Simulation summary

1. NbAu2 (I4/mmm), neutral Au vacancy, 27-atom cell, Nb-rich: hybrid DFT (HSE06) (remark: doubtful: it includes the strain energy of another functional's geometry) formation energy 1.64 eV
2. CdZn2S2Se (Cm), Hg substituting for Cd (next to 4 S), 1 in 6: PBEsol+U calculated widest gap near the Fermi level 1.295 eV, calculated gap between filled and empty levels 1.295 eV
3. Zr₃Ni₈Al (Cm, No. 8), neutral missing Zr atom (VZr) (next to 3 Al, 12 Ni and 1 Zr), supercell size: 36 atoms: DFT (PBEsol) density of states within about 0.4 eV of the Fermi level 0.791 states/eV per atom
4. BaCaGa₂Si₂ (P6₃/mmc, No. 194), neutral missing Si atom (VSi), supercell size: 36 atoms: DFT (LDA) density of states within about 0.4 eV of the Fermi level 0.438 states/eV per atom
5. Sn₂S₃Te (P3m1, No. 156), Ge atom occupying a Sn lattice site (GeSn) (next to 3 S and 3 Te), 1 out of 8: rev-vdW-DF2 substitution energy 0.47 eV
6. Si₇C₅Ge₂ (I4̄m2, No. 119): DFT (r2SCAN) lattice constant a 3.242 Å, lattice constant c 33.87 Å
7. MnNi₂Al₄ (R3̄m, No. 166), Cu atom occupying a Ni lattice site (CuNi), 1 out of 8: DFT (LDA) (remark: doubtful: it includes the strain energy of another functional's geometry) substitution energy 0.74 eV
8. Hf2V2S4Te3Se, sheet: rVV10 (remark: doubtful: it includes the strain energy of another functional's geometry) energy of mixing from HfVS2Te2 and HfVS2Se2 as such sheets -4.541 meV/atom
9. Sn₃Si₁₃ (Pm, No. 6), Ge atom occupying a Si lattice site (GeSi) (site 4 of 13), 1 out of 26: HSEsol calculated widest gap near the Fermi level 0.388 eV, calculated gap between filled and empty levels 0.388 eV
10. Cu₃ZnTe₄ (P4̄3m, No. 215), neutral interstitial O atom (Oᵢ), supercell size: 32 atoms: hybrid DFT (HSE06) density of states within about 0.4 eV of the Fermi level 0.428 states/eV per atom
11. WOF3 (Cmcm), sheet, 2 layers: r2SCAN+rVV10 mean distance to the nearest neighbour 1.891 Å, height between the outermost atoms 7.656 Å, mean spacing of the layers 4.033 Å
12. Ti3SiO8 (Immm): MACE-MPA-0 (machine-learned potential) shear modulus (Hill average) 118.2 GPa, Young's modulus (Hill average) 300.8 GPa, Poisson's ratio (Hill average) 0.272, longitudinal speed of sound in a polycrystal 9.515 km/s, transverse speed of sound in a polycrystal 5.323 km/s, elastic Debye temperature 820.5 K
13. Zn₃GaAlN₄ (Cc, No. 9), neutral Zn-on-Ga antisite defect (ZnGa), supercell size: 36 atoms: DFT (r2SCAN) calculated widest gap near the Fermi level 0.806 eV, calculated gap between filled and empty levels 0.086 eV
14. Ba₂Au₃Zn₄Al (P4̄m2, No. 115): HSE12 density of states within about 0.4 eV of the Fermi level 0.400 states/eV per atom
15. IrPdCuGa (F4̄3m, No. 216), neutral missing Pd atom (VPd), supercell size: 32 atoms: DFT (PBEsol) density of states within about 0.4 eV of the Fermi level 0.468 states/eV per atom
16. Ca₂Ir₂Ga(100) surface (Immm, No. 71), t_film = 4.0 Å: DFT (r2SCAN) work function 3.38 eV
17. In₃Ga₄AlN₈ (P3m1, No. 156), neutral missing Ga atom (VGa) (site 4 of 4), supercell size: 48 atoms: DFT (PBEsol) (remark: doubtful: the moment doesn't fit the electron count, so bands are partly filled on this k-mesh) net spin moment of the cell 2.75 μB, largest spin moment on one atom 0.474 μB
18. WMo₄S₄Se₆, Te atom occupying a Se lattice site (TeSe) (site 1 of 6) in a sheet, 1 out of 12: optB86b-vdW (remark: doubtful) ionization energy 5.80 eV
19. Fe₂Al₃Si (Fd3̄m, No. 227), Ni atom occupying a Si lattice site (NiSi), 1 out of 4: AM05 density of states within about 0.4 eV of the Fermi level 0.685 states/eV per atom
20. SnGe₁₂Si₃ (P3m1, No. 156), neutral missing Ge atom (VGe) (site 5 of 12), 64 atoms per supercell, pure elements as reference: DFT (PBEsol) (remark: doubtful) formation energy 2.14 eV
21. HfNb₂Sn(100) surface (P2₁/m, No. 11), t_film = 8.5 Å: DFT (r2SCAN) surface energy 2.15 J/m2
22. MnP-type zirconium monotelluride(110) surface, t_film = 8.3 Å: hybrid DFT (HSE06) (remark: doubtful: it includes the strain energy of another functional's geometry) surface energy 1.18 J/m2
23. Zr₄NbC₄, thin film exposing the (001) face, ≈9-Å-thick layer with the outermost C substituted by Si, indices in the ordered crystal's lattice basis: HSEsol calculated band gap 0.00 eV
24. Li2ScInTe4 (Fdd2): PET-OMAD-S (machine-learned potential) shear modulus (Hill average) 18.98 GPa, Young's modulus (Hill average) 49.17 GPa, highest zone-centre vibration of the computed cell 298.8 cm⁻¹, energy of mixing from LiScTe2 and LiInTe2 in the Pnnm structure 13.79 meV/atom, Poisson's ratio (Hill average) 0.295, longitudinal speed of sound in a polycrystal 3.432 km/s
25. Sr2CuSi (R3m), (11-20) surface, 6.2 Å film: PET-OMAD-S (machine-learned potential) surface energy 0.68 J/m2
26. Pd₂Al(100) surface (I4/mmm, No. 139), t_film = 13.2 Å: DFT (PBEsol) surface energy 2.11 J/m2
27. MnGa (R-3m), Ge substituting for Ga (site 1 of 3), 1 in 13: hybrid DFT (HSE06) density of states within about 0.4 eV of the Fermi level 0.411 states/eV per atom, spin polarisation near the Fermi level -53.46 %, net spin moment of the cell 43.87 μB, largest spin moment on one atom 3.692 μB
28. Sr₂Ag₄GaSn₃ (C222, No. 21), Na atom occupying a Sr lattice site (NaSr), 1 out of 6: hybrid DFT (HSE06) density of states within about 0.4 eV of the Fermi level 0.421 states/eV per atom
29. delta-strontium metasilicate, Lu atom occupying a Sr lattice site (LuSr) (site 3 of 3), 1 out of 6: DFT (r2SCAN) lattice constant a 6.951 Å, lattice constant b 6.957 Å, lattice constant c 9.642 Å, mean distance from the doped site to its 6 nearest neighbours 2.368 Å, change in volume per atom -1.420 %
30. Sc₄SbTe₃ (Cmmm, No. 65), neutral missing Sc atom (VSc) (next to 1 Sb and 5 Te), supercell size: 32 atoms: DFT (LDA) density of states within about 0.4 eV of the Fermi level 0.619 states/eV per atom
31. 1T-PtS2 (P-3m1): r2SCAN+rVV10 lattice constant a 3.551 Å; vs measured: a = 3.54, c = 5.02 Å (CdI2 type (C6))
32. HfRh3Ge2 (P63/mmc), Ta substituting for Hf, 1 in 6: DFT (PBEsol) density of states within about 0.4 eV of the Fermi level 0.357 states/eV per atom